First-principles data

uncovered (110) face of molybdenum, surface Mo atom (bonded to 10 Mo, and to N of the adsorbate; 0.1 Å above the adsorbate-free surface's top heavy atom; one of 5 alike) beside the adsorbed product of the step Ti(NMe2)3* → Ti(NMe2)2* + NMe2* (earlier: Ti(NMe2)4 dissociates at its bond to NMe2), adsorbed at an areal density of 0.89/nm² | r²SCAN+rVV10 (remark: the product may have lower forms) | shortest Mo–Mo bond: 2.67 Å | d_max(Mo–Mo): 3.28 Å | interatomic distance of the Mo-N bond (substrate to adsorbate): 2.22 Å